Q: What does PBEsol give for trigonal Ru2Co4PtGe2Si2 [P3m1]?
A: The ΔH_f is -0.26 eV per atom.

Q: What does PET-OMAD-S (machine-learned potential) give for monoclinic W4Te3SSe4 [Pm] (remark: doubtful: it includes the strain energy of another functional's geometry)?
A: The formation energy referenced to the Pm phases of WSSe and WTeSe is -3.172 meV atom⁻¹.

Task: estimate the PBEsol result for Cl substituting for S (ClS) in tetragonal ZrSiS [P4/nmm] (1 out of 8).
Answer: substitutional energy 0.86 eV

Task: estimate the PBE result for trigonal CoNi2Si6 [P-3m1].
Answer: lattice parameter a 3.820 angstrom and lattice parameter c 9.333 angstrom

Q: What does PBE+D3(BJ) give for an ultrathin sheet of monoclinic W2MoS3Se3 [Cm] (thickness of 2 layers) (remark: doubtful)?
A: The E_vac − E_CBM is 4.16 eV.

Q: What does r²SCAN give for Ge substituting for N (GeN) (site 6 of 6) in trigonal ordered Ga0.5Al0.5N [P3m1] (1 out of 24)?
A: The calculated E_LUMO − E_HOMO is 0.000 eV.

Q: What does MACE-MPA-0 (machine-learned potential) give for monoclinic MgZnBi4O12 [Pm]?
A: The G_H is 46.16 GPa, the modulus of elasticity (Hill average) is 116.4 GPa, the highest phonon frequency at q = 0 for the cell used in the calculation is 638.3 1/cm, the formation energy referenced to the Pmn21 phases of MgBi2O6 and ZnBi2O6 is -0.552 meV atom⁻¹, the Voigt-Reuss-Hill Poisson ratio ν_VRH is 0.261 and the longitudinal sound velocity v_l (polycrystalline) is 4.415 km s⁻¹.

Q: What does LDA give for rhombohedral GeSb2Se2Te2 [R-3m]?
A: The DOS near E_F (about ±0.4 eV) is 0.318 states/eV per atom.

Task: estimate the r²SCAN result for monoclinic HfTiMo2C4(010) [C2/m] (4.7 Å thick).
Answer: E_vac − E_F 4.04 eV

Q: What does HSE06@PBE give for trigonal CaBe2CS(11-20) [P3m1] (3.4 Å thick)?
A: The E_vac − E_VBM is 3.27 eV.

Task: estimate the PBEsol result for neutral antisite Si on the Ge sublattice (SiGe) in hexagonal ordered Ge1.5Si1.5N4 [P-6] (42 atoms per supercell).
Answer: mean outward relaxation of the nearest neighbours around the defect -0.083 angstrom and displacement d_max of the most displaced host atom 0.095 angstrom

Q: What does revPBE give for monoclinic HgZn3Te2Se2 [Cm] (remark: doubtful: it includes the strain energy of another functional's geometry)?
A: The formation energy referenced to the Cm phases of HgZn3Se4 and HgZn3Te4 is 28.08 meV atom⁻¹.

Task: estimate the PBEsol result for cubic GaP(110) (7.7 Å thick).
Answer: surface energy σ 0.87 J m⁻²
Experiment gives it a surface energy of 1.9 J/m² (zinc-blende, (110) face).

Q: What does PBEsol give for hexagonal LaNi4Al [P-6m2]?
A: The DOS near E_F (about ±0.4 eV) is 0.670 states/eV per atom.

Q: What does HSE06 give for monoclinic Ge2Sb2Te5(010) [Cm] (6.1 Å thick)?
A: The E_vac − E_CBM is 3.83 eV.

Q: What does PET-OMat-S (machine-learned potential) give for scheelite-type PbWO4(001) (6.0 Å thick)?
A: The surface energy σ is 0.18 J m⁻².